Simulation summary

Mg₂HfB₃ [P3̄m1] by r²SCAN -> average volume per atom 13 Å³/atom
RbY₄TaO₉ [P2₁/m] by r²SCAN+rVV10 -> heat of formation -3.5 eV atom⁻¹
Zr₆SiBr₁₂ (314̄2) surface [R3̄] by r²SCAN+rVV10 -> surface formation energy 0.3 J m⁻²
Sc₆Nb₃C₈ [P1̄] by r²SCAN -> magnetization M 0.1 μB per atom